Calculated properties

a-InGaZnO₄ cooled at a rate of 3 × 10¹² K/s, O atom (bonded to 3 In; 2.80 Å from the defect) at an O vacancy holding two H (charge 0; as two H on metals; the missing O was bonded to 2 In and 1 Ga; nearest metals Ga at 1.9 Å, In at 2.0 Å, In at 2.5 Å, Zn at 3.1 Å and Ga at 3.4 Å); HSE06 on r²SCAN geometries (remark: such values missed their lab check; a learned potential made the glass); ¹⁷O C_Q 3.89 MHz